1. FeCoPt2 in I4/mmm: DFT-r2SCAN elastic shear modulus 95 GPa, Young's modulus E 250 GPa
2. Al4As2Se3 in R-3m: r2SCAN+rVV10 volume per atom 22 A^3/atom